Calculations on MoSi2 (I4/mmm) (0.2 at.% excess Si) with RPBE + dilute-defect thermodynamics (remark: the same calculation in r2SCAN missed its lab check on diffusion in compounds; a lower path may exist; may not be converged with the cell's size) yield an apparent activation energy for diffusion parallel to c by the Mo vacancy mechanism at 300 °C, formation and migration energies combined of 6.94 eV, an Ea = E_f + Em for diffusion along [001] mediated by Mo antisite-vacancy pairs at 300 °C, effective value of 12.29 eV, an Ea = E_f + Em for diffusion along [001] mediated by Si antisite-vacancy pairs at 300 °C, effective value of 6.11 eV, a Q2V,eff (∥ c, 300 °C), E_f,2V + Em,2V of 7.10 eV, an effective activation energy of Mo interstitial diffusion along the c axis at 300 °C (formation + migration) of 12.67 eV and an effective activation energy of Si interstitial diffusion along the c axis at 300 °C (formation + migration) of 6.23 eV.